Task: estimate the PW91 result for AgAuSe (Cmcm) (on the lattice of AgAuS) (remark: doubtful: the gap is so narrow that the bands may be crossed or inverted).
Answer: calculated band gap 0.04 eV

Q: What does PET-OMat-S (machine-learned potential) give for orthorhombic HfPb2S6Ti (Amm2, no. 38)?
A: The E_form is -0.94 eV atom⁻¹.